Simulation summary

| Formula | Space group | Case | Method | ΔH_f [eV per atom] | observed |
|---|---|---|---|---|---|
| Bi2Mg6NP | Fm-3m | - | r²SCAN+rVV10 | -0.6 | - |
| Cs2Mo6O19 | Fm-3m | - | r²SCAN+U | -2.0 | - |
| Au2Yb | I4/mmm | - | DFT-PBE | -0.7 | - |
| AcCuOS | P4/nmm | - | r²SCANh | -2.3 | - |
| CuGaMnS3 | Cm | - | DFT (r2SCAN) | -0.8 | - |
| CuAlI4 | P-42c | - | DFT-PBE | -0.5 | - |
| Cl2Hg3 | Pa-3 | - | r²SCAN+rVV10 | -0.4 | - |
| EuMn2GeSi | I4mm | - | DFT (r2SCAN) | -0.6 | - |
| GaGe2 | Imm2 | - | DFT (r2SCAN) | 0.1 | - |
| Cl4F6PSb | P4/n | - | r²SCAN+D4 | -1.9 | - |
| Cl4Li3Na | Pm-3m | - | r²SCAN0 | -2.1 | - |
| Co2NiPtN | P4/mmm | - | DFT-PBE | 0.0 | - |
| TlGdTe2 | R-3m | - | DFT (r2SCAN) | -1.2 | - |
| Bi2Mn4Se7 | R3m | - | r²SCAN+rVV10 | -0.7 | - |
| cubic cesium perchlorate | - | - | DFT-PBE | -0.6 | CsClO4 (rhomb, Pnma): formation enthalpy = -0.7552 eV/atom (298 K) |
| Ba7CaFeY | P-3m1 | - | DFT (r2SCAN) | 0.0 | - |
| CoScSi | Pnma | - | DFT (r2SCAN) | -0.8 | - |
| FN3TeZr3 | Cmcm | - | DFT (r2SCAN) | -2.1 | - |
| zircon-type dysprosium arsenate | - | - | DFT (r2SCAN) | -2.6 | - |
| LiTlCd2O4 | Cm | - | DFT (r2SCAN) | -1.2 | - |
| Cr5Cu2Se8 | P-3m1 | - | r²SCAN+rVV10 | -0.7 | - |
| Mn2BS4 | Fd-3m | - | DFT-PBE | -0.4 | - |
| GdSiCl | P-3m1 | - | r²SCAN+rVV10 | -1.6 | - |
| NiSeTa3 | Pmc21 | - | r²SCAN+rVV10 | -0.3 | - |
| pseudobrookite magnesium dititanate | - | - | r²SCAN+U | -3.3 | formation enthalpy = -2508.1 kJ/mol (298 K) |
| Na2O3Tc | C2/m | spin polarisation off | r²SCAN+rVV10 | -1.7 | - |
| NpOs2 | Fd-3m | - | DFT-PBE | 0.0 | - |
| Li2Ni2O5Ti | Cm | - | r²SCAN+U | -2.2 | - |
| AsGeTe4Zr4 | P2/m | - | DFT-PBE | -0.9 | - |
| CsLi3Te2 | C2/m | - | DFT (r2SCAN) | -1.2 | - |
| CuLu2O4 | Cmce | - | DFT (r2SCAN) | -2.9 | - |
| PtRu8W | Amm2 | - | DFT (r2SCAN) | -0.1 | - |